HfSn<sub>3</sub>S<sub>6</sub>Se<sub>2</sub> (Pm), neutral v<sub>S</sub> center (site 5 of 6), 24 atoms per supercell / HSE06+D3(BJ) / computed widest gap near the Fermi level 1.062 eV / computed gap between filled and empty levels 1.062 eV
RhNi3Al4 (P4/mmm), (110) surface, 10.2 Å film / GGA-PBEsol / work function 4.86 eV
ZrTi<sub>4</sub>Co (P4/mmm) / LDA / density of states within about 0.4 eV of the Fermi level 1.172 states/eV per atom / largest spin moment on one atom 0.000 μB
ZrV2B2 (I4/mmm) / PET-OMat-S (machine-learned potential) / lowest optical phonon at the zone centre (negative if imaginary) 206.5 cm⁻¹